Calculated properties

Formula; Space group; Theory; Cell volume per atom [Å3/atom]
rhombohedral Se4O9; R-3; rVV10; 13.0
HfZr2Zn3; P4/mmm; hybrid DFT (HSE06); 18.3